First-principles data

At the a search for hops corrected in HSE06 (with a learned potential, which alone relaxed some or all structures) level, Ca3Al2O6 (I4/mmm) shows a HSE06 diffusion barrier for interstitial copper along the most favourable path of 0.605 eV.
At the HSE06 (on a learned potential's structures, which DFT didn't relax again where its forces were small, with any size correction from that potential's own relaxations, and in HSE06's lattice) level, NiGeO$_3$ (R$\bar{3}$, no. 148) shows a HSE06 diffusion barrier for interstitial copper along the most favourable path of 1.388 eV.
At the a search for hops corrected in HSE06 (with a learned potential, which alone relaxed some or all structures) level, Nd2Zr2O7 (Fd-3m) shows a HSE06 diffusion barrier for interstitial copper along the most favourable path of 1.395 eV.
According to HSE06 (on a learned potential's structures, which DFT didn't relax again where its forces were small, with any size correction from that potential's own relaxations, and in HSE06's lattice), TiSn$_2$O$_4$ (P4$_2$/mbc, no. 135) (remark: here with no correction for the supercell's size) has a HSE06 diffusion barrier for interstitial copper along the most favourable path of 0.64 eV.
According to a search for hops corrected in HSE06 (with a learned potential, which alone relaxed some or all structures), Ca2TaMoO6 (P21/c) (ion: Cu, by: interstitial, directions: 1) has a HSE06 diffusion barrier for interstitial copper along the most favourable path of 0.581 eV.
At the a search for hops corrected in HSE06 (with a learned potential, which alone relaxed some or all structures) level, rubidium dichromate (P$\bar{1}$, no. 2) shows a HSE06 diffusion barrier for interstitial copper along the most favourable path of 0.512 eV.
According to a search for hops corrected in HSE06 (with a learned potential, which alone relaxed some or all structures), tetragonal lead titanate (P4mm, no. 99) has a HSE06 diffusion barrier for interstitial copper along the most favourable path of 0.729 eV.
At the HSE06 (on a learned potential's structures, which DFT didn't relax again where its forces were small, with any size correction from that potential's own relaxations, and in HSE06's lattice) level, fergusonite YNbO4 (C2/c) shows a HSE06 diffusion barrier for interstitial copper along the most favourable path of 1.031 eV.
At the a search for hops corrected in HSE06 (with a learned potential, which alone relaxed some or all structures) level, V2SiO5 (P-1) (ion: Cu, by: interstitial, directions: 1) shows a HSE06 diffusion barrier for interstitial copper along the most favourable path of 1.171 eV.
According to a search for hops corrected in HSE06 (with a learned potential, which alone relaxed some or all structures), BaGeTeO$_6$ (P312, no. 149) (ion: Cu, by: interstitial, directions: 1) (remark: here with no correction for the supercell's size) has a HSE06 diffusion barrier for interstitial copper along the most favourable path of 0.561 eV.
According to a search for hops corrected in HSE06 (with a learned potential, which alone relaxed some or all structures), AlGeO$_3$ (P$\bar{3}$1m, no. 162) has a HSE06 diffusion barrier for interstitial copper along the most favourable path of 0.145 eV.
According to a search for hops corrected in HSE06 (with a learned potential, which alone relaxed some or all structures), orthorhombic lanthanum dititanate (Cmc2$_1$, no. 36) (remark: here with no correction for the supercell's size) has a HSE06 diffusion barrier for interstitial copper along the most favourable path of 0.509 eV.
According to HSE06 (on a learned potential's structures, which DFT didn't relax again where its forces were small, with any size correction from that potential's own relaxations, and in HSE06's lattice), NaCr$_3$O$_8$ (C2/m, no. 12) has a HSE06 diffusion barrier for interstitial copper along the most favourable path of 0.602 eV.
According to a search for hops corrected in HSE06 (with a learned potential, which alone relaxed some or all structures), cubic hafnium pyrovanadate (Pa$\bar{3}$, no. 205) has a HSE06 diffusion barrier for interstitial copper along the most favourable path of 0.25 eV.
According to HSE06 (on a learned potential's structures, which DFT didn't relax again where its forces were small, with any size correction from that potential's own relaxations, and in HSE06's lattice), Mn$_2$In$_2$O$_7$ (Fd$\bar{3}$m, no. 227) (remark: here with no correction for the supercell's size) has a HSE06 diffusion barrier for interstitial copper along the most favourable path of 1.251 eV.
At the a search for hops corrected in HSE06 (with a learned potential, which alone relaxed some or all structures) level, tialite (aluminum titanate) shows a HSE06 diffusion barrier for interstitial copper along the most favourable path of 1.114 eV.